C2MoSi in R3m, #160, In_Si, 1 in every 7 substituted
functional: DFT (PBEsol)
cell parameter a: 3.146 Å
c-axis lattice parameter: 16.55 Å
⟨dNN⟩ (dopant site, 4-fold coordination): 2.200 Å
relative change in mean atomic volume: 2.963 %

MoTe2, As_Te in a sheet, 12.5% As doping
functional: DFT (r2SCAN)
remark: doubtful
ionization potential (IP): 5.05 eV

Ba2N in R-3m, (10-11) surface, 13.4 Å film
functional: r2SCAN+D3(BJ)
average DOS within approximately ±0.2 eV of the Fermi level: 0.466 states/eV per atom

As2Pd2Sr in P4/mmm, #123
functional: r2SCAN+D3(BJ)-ATM
average DOS within approximately ±0.4 eV of the Fermi level: 0.357 states/eV per atom